Calculated properties

* Mn2AlAs3 (P-6m2, No. 187), pressure: 6 GPa: DFT (PBEsol) (remark: doubtful: the run may have ended in a false, metastable or unconverged electronic or spin state) DOS near EF (about ±0.2 eV) 0.846 states/eV per atom, spin polarization around the Fermi energy -41.47 %, largest local spin magnetic moment μ_spin 2.519 Bohr magnetons
* CsCl-type ScAl: DFT (PBE) DOS near EF (about ±0.2 eV) 0.425 states/eV per atom, mean carrier speed at the Fermi energy 4.542 10⁵ m/s
* NiC3P4 (I-42m, No. 121): DFT (PBEsol) DOS near EF (about ±0.2 eV) 0.044 states/eV per atom
* Ca2GaPb (Amm2, No. 38): r2SCAN meta-GGA DOS near EF (about ±0.2 eV) 0.275 states/eV per atom, mean carrier speed at the Fermi energy 4.973 10⁵ m/s
* SiGe (I-4m2, No. 119): r2SCAN meta-GGA DOS near EF (about ±0.2 eV) 0.342 states/eV per atom, mean carrier speed at the Fermi energy 13.63 10⁵ m/s
* MnFePd3Ni3 (P4mm, No. 99), (001) biaxial strain, ε∥ = -1.5%, ε⊥ = 0: DFT (PBEsol) DOS near EF (about ±0.2 eV) 0.676 states/eV per atom, spin polarization around the Fermi energy -35.53 %, largest local spin magnetic moment μ_spin 3.563 Bohr magnetons, elastic strain energy 8.946 meV/atom, average in-plane normal stress (+ tensile, − compressive) -7.007 GPa
* IrCu2 (P-3m1): vdW-DF-cx DOS near EF (about ±0.2 eV) 0.693 states/eV per atom
* CdZn9 (Amm2), +0.75% biaxial strain in the (001) plane: DFT (PBEsol) (remark: doubtful: the k-mesh, or the interpolation on it, may be too coarse) DOS near EF (about ±0.2 eV) 0.253 states/eV per atom
* TaMoCo2 (Cmmm): DFT (PBE) DOS near EF (about ±0.2 eV) 0.917 states/eV per atom, mean carrier speed at the Fermi energy 4.011 10⁵ m/s
* Tl2VCS (P-6m2): r2SCAN meta-GGA DOS near EF (about ±0.2 eV) 0.169 states/eV per atom, spin polarization around the Fermi energy 43.71 %, largest local spin magnetic moment μ_spin 1.044 Bohr magnetons
* Sr2TaSnO6 (P4/mmm), at 10 GPa: r2SCAN meta-GGA DOS near EF (about ±0.2 eV) 0.264 states/eV per atom
* HfTa3Si4 (Pmm2, No. 25): SCAN DOS near EF (about ±0.2 eV) 0.369 states/eV per atom
* NiCu (C2/m, No. 12), -2.4% strain applied along the [010] axis: DFT-LDA (remark: doubtful) DOS near EF (about ±0.2 eV) 1.025 states/eV per atom
* Pd2NiSn (Pmmn, No. 59), cell parameters taken from Ag2NiSn: DFT (PBEsol) (remark: doubtful) DOS near EF (about ±0.2 eV) 0.592 states/eV per atom
* Cd2PtZn (P4/mmm, No. 123), (001) biaxial strain, ε∥ = -3.6%, ε⊥ = 0: DFT (PBE) DOS near EF (about ±0.2 eV) 0.327 states/eV per atom, mean carrier speed at the Fermi energy 9.836 10⁵ m/s
* WN (F-43m, No. 216): revPBE DOS near EF (about ±0.2 eV) 0.927 states/eV per atom, mean carrier speed at the Fermi energy 4.648 10⁵ m/s
* SnPbGe2 (Pmn21, No. 31), ε_biax = -1% in the (001) plane: r2SCAN meta-GGA DOS near EF (about ±0.2 eV) 0.075 states/eV per atom, elastic strain energy 1.709 meV/atom, average in-plane normal stress (+ tensile, − compressive) -0.816 GPa
* rock-salt GeC (Fm-3m, No. 225): revPBE DOS near EF (about ±0.2 eV) 0.397 states/eV per atom, mean carrier speed at the Fermi energy 6.973 10⁵ m/s
* Ti4Mo2CN (P-3m1, No. 164), pressure: 8 GPa: DFT-LDA DOS near EF (about ±0.2 eV) 0.876 states/eV per atom
* LiRhAl2 (Fm-3m), +2% biaxial strain in the (001) plane, other dimensions held: DFT (PBEsol) DOS near EF (about ±0.2 eV) 0.377 states/eV per atom, mean carrier speed at the Fermi energy 8.013 10⁵ m/s, elastic strain energy 8.466 meV/atom, average in-plane normal stress (+ tensile, − compressive) 5.018 GPa
* CsCl-type IrAl, pressure: 4 GPa: DFT-LDA (remark: doubtful) DOS near EF (about ±0.2 eV) 0.250 states/eV per atom
* Hf2CN (P4/mmm), -2.4% biaxial strain in the (001) plane, other dimensions held: DFT (PBE) DOS near EF (about ±0.2 eV) 0.216 states/eV per atom, mean carrier speed at the Fermi energy 9.092 10⁵ m/s, elastic strain energy 31.95 meV/atom, average in-plane normal stress (+ tensile, − compressive) -18.50 GPa
* rock-salt YSb (Fm-3m), at 1.5 GPa: DFT-LDA DOS near EF (about ±0.2 eV) 0.148 states/eV per atom
* ScIn2P2As (P-6m2, No. 187): r2SCAN meta-GGA (remark: doubtful) DOS near EF (about ±0.2 eV) 0.093 states/eV per atom